DFT results

crystal; symmetry; system; theory; remark; E_f [eV]
Y2Sn3Sb; I41/amd; point defect V_Y (q = 0), relative to the pure elements, supercell of 24 atoms; LDA; doubtful: it includes the strain energy of another functional's geometry; 3.8
In4Ga4SeTe7; Pm; point defect In_Ga (q = 0) (site 2 of 4), relative to the pure elements, supercell of 32 atoms; rVV10; -; 0.1
HfZrSe3Te; Pm; point defect Se_Te (q = 0) (next to 1 Hf and 2 Zr), relative to the pure elements, supercell of 24 atoms; LDA; doubtful: it includes the strain energy of another functional's geometry; -0.6
Fe3Pt; Pm-3n; point defect V_Pt (q = 0), in the iron-rich limit, using a cell of 32 atoms; SevenNet-l3i5 (machine-learned potential); -; 3.6
Sr2B2S5; P1; point defect B_S (q = 0) (site 3 of 5), relative to the pure elements, supercell of 36 atoms; r²SCAN+D3(BJ); -; 5.7
MnCr2Se4; P-1; point defect Cr_Mn (q = 0), relative to the pure elements, supercell of 28 atoms; r²SCAN; doubtful: it includes the strain energy of another functional's geometry; 0.4
BaCa6Mg2; P4/mmm; point defect Xe_i (q = 0), relative to the pure elements, supercell of 36 atoms; r²SCAN; -; 2.2
Zr10AlSnSb4; C2; point defect V_Zr (q = 0) (6-fold site), relative to the pure elements, supercell of 32 atoms; PBEsol; -; 1.8
WRh5; P-62m; neutral W vacancy, 36-atom cell, W-rich; MACE-MPA-0 (machine-learned potential); -; 3.0
Zn3Al2O6; R3m; neutral Zn vacancy (site 2 of 3), 44-atom cell, from the pure elements; r²SCAN; -; 5.9
Hf2S3; R-3; neutral Hf vacancy (site 1 of 3), 30-atom cell, S-rich; HSE06; doubtful: it includes the strain energy of another functional's geometry; -3.3
Ba5LaO6; C2/m; point defect He_i (q = 0), relative to the pure elements, supercell of 36 atoms; SevenNet-l3i5 (machine-learned potential); -; -0.2
Ir3Ge; I4/mcm; point defect V_Ir (q = 0) (13-fold site), in the iridium-rich limit, using a cell of 32 atoms; PBEsol; -; 1.5
LaTiGe3; P63/mmc; point defect V_Ge (q = 0), relative to the pure elements, supercell of 30 atoms; HSE06; doubtful: it includes the strain energy of another functional's geometry; 2.1
In7GaP7As; Pm; point defect V_In (q = 0) (site 6 of 7), relative to the pure elements, supercell of 32 atoms; LDA; doubtful: it includes the strain energy of another functional's geometry; 4.3
Al2SnWO8; Cm; point defect V_Al (q = 0) (site 2 of 2), relative to the pure elements, supercell of 36 atoms; HSE06; doubtful: it includes the strain energy of another functional's geometry; 14.0